DFT results

Ir2Pd (I4/mmm), +1.6% biaxial strain in the (001) plane by PBEsol => (001) out-of-plane strain -1.711 %
Nd2BiO2 (I4/mmm), +2% biaxial strain in the (001) plane by PBEsol => (001) out-of-plane strain -1.930 %